Computed values

| crystal | space group | system | functional | remark | highest-frequency Γ mode without LO–TO splitting [cm^-1] | measured |
|---|---|---|---|---|---|---|
| CaAg₂In | No. 225 | under an applied pressure of 6 GPa | PBEsol | without LO-TO splitting | 229 | - |
| TaCu | Cmcm | - | HSE06 | without LO-TO splitting | 244 | - |
| SnSTe | No. 12 | under biaxial strain of -0.8% in the (100) plane | rVV10 | without LO-TO splitting | 260 | - |
| Ba2CdO3 | P-3m1 | - | SevenNet-0 (machine-learned potential) | without LO-TO splitting | 365 | - |
| KSrRhH₆ | No. 216 | - | r2SCAN+D3(BJ)-ATM | without LO-TO splitting | 1906 | - |
| ScZrRuIr | No. 216 | - | HSE06 | without LO-TO splitting | 270 | - |
| TlVF₆ | No. 166 | - | PBEsol | without LO-TO splitting | 647 | - |
| Na₂CaGeCl₆ | No. 146 | - | PBEsol | without LO-TO splitting | 240 | - |
| ZrPtSSe₃ | No. 156 | under biaxial strain of +1.5% in the (0001) plane | rVV10 | without LO-TO splitting | 282 | - |
| LiAg₃ | No. 221 | in the unit cell of PtAg₃ | rVV10 | without LO-TO splitting | 270 | - |
| Cr₂Mn₃Al | No. 123 | under an applied pressure of 10 GPa | HSE06 | without LO-TO splitting | 458 | - |
| rutile SnO₂ | - | - | MACE-MPA-0 (machine-learned potential) | without LO-TO splitting | 706 | highest zone-centre phonon = 782 cm⁻¹ (rutile, single crystal, B2g) |